DFT results

When Li4IrO4 (I4/m) is calculated with HISS (remark: not the ground state), the volume is 10.4 Å³/atom. We ran hybrid DFT (HSE06) on thoreaulite (Ta2SnO6) (under biaxial strain of -1.5% in the (010) plane) and found that its calculated electronic band gap is 3.02 eV. When ordered PtGe0.5Sn0.5 (Fdd2) is calculated with optB88-vdW (remark: doubtful: it includes the strain energy of another functional's geometry), the formation enthalpy is -0.46 eV per atom. We ran rVV10 on C14H24Ge2 (C2/m) and found that its volume is 9.6 Å³/atom. We ran rigid-ion Morse (force field) on BaZrO3 (I4/mcm) (+4.5% shear strain between [100] and [001]) (remark: doubtful) and found that its strain energy per atom is 7.744 meV per atom and its shear stress is 3.734 GPa. We ran evGW@r2SCAN on BaTi2O5 (Pnma) and found that its calculated minimum vertical band gap is 5.779 eV. When CdCu2O3 (Cmmm) is calculated with DFT (PBEsol), the ρ is 6.881 g/cc, the average nearest-neighbor distance ⟨d_NN⟩ is 1.990 Å, the a is 3.863 Å, the b lattice parameter is 11.36 Å, the c-axis length is 3.162 Å and the mean distance d_avg of the 8 nearest atoms from the Cd site is 2.477 Å. When Mo2NbSnS8 (Amm2) (-2.4% [001] uniaxial strain) is calculated with r2SCAN+D3(BJ), the electronic density of states near the Fermi level (within about 0.4 eV) is 0.361 states/eV per atom, the strain energy per atom is 3.971 meV per atom and the uniaxial stress (tension positive) is -2.809 GPa. We ran DFT (r2SCAN) on HfZr2Ti2O10 (R3m) and found that its volume is 10.2 Å³/atom. We ran SCAN on Ti3Fe4Sn (P4/mmm) and found that its volume is 13.1 Å³/atom. When Pt7In3 (C2/m) (10 GPa) is calculated with vdW-DF-cx, the electronic density of states near the Fermi level (within about 0.2 eV) is 0.532 states/eV per atom. When KFeO6I (P312) (5 GPa) is calculated with PBEsol+SOC, the net magnetic moment μ is 0.22 μB/atom. We ran LDA (VWN) on Ti2Sn (P6_3/mmc) and found that its electronic density of states near the Fermi level (within about 0.2 eV) is 0.634 states/eV per atom. When BaCrS2 (P4/nmm) is calculated with DFT (PBEsol), the volume is 23.0 Å³/atom. When Sn4SO7 (R3) is calculated with SG4, the volume is 12.1 Å³/atom. We ran DFT (r2SCAN) on FeCoPt4 (P21/m) and found that its net magnetic moment μ is 1.09 μB/atom.